Crystal & Symmetry & Case & Theory & Result \\
\hline
B2Fe2N3Y3 & I4/mmm, #139 & neutral vacant boron site, 50-site supercell & HSE06 hybrid DFT & DOS within ~0.4 eV of E_F 0.180 states/eV per atom; DOS spin polarization near E_F -5.06 %; total magnetic moment per cell 20.42 μ_B; largest on-site spin moment 2.629 μ_B \\
PtRh2S4 & I41/amd & neutral Pt-on-Rh antisite, 28-atom cell & OFR2 & DOS within ~0.4 eV of E_F 0.524 states/eV per atom \\
Ni12Si7Zr2 & P-3, #147 & germanium substituting for silicon (6-fold site), 1/14 substitution & r2SCAN meta-GGA & DOS within ~0.4 eV of E_F 0.506 states/eV per atom \\
CoIrLa6Pt2 & R3, #146 & strontium substituting for lanthanum (site 2 of 2), 1/24 substitution & DFT (PBEsol) & DOS within ~0.4 eV of E_F 0.760 states/eV per atom \\
AlO4W & P2_1/c, #14 & - & HSE06 hybrid DFT & DOS within ~0.4 eV of E_F 0.318 states/eV per atom \\
orthorhombic copper germanium selenide & - & tellurium substituting for selenium (next to 2 Cu and 2 Ge), 1/15 substitution & DFT-LDA & DOS within ~0.4 eV of E_F 0.209 states/eV per atom \\
D022 VAl3 & I4/mmm & Rh substituting for V, 1 in 9 & BEEF-vdW & DOS within ~0.4 eV of E_F 0.308 states/eV per atom \\
Ag2BiF8Sr & P-1, #2 & - & r²SCAN-L & DOS within ~0.4 eV of E_F 0.510 states/eV per atom \\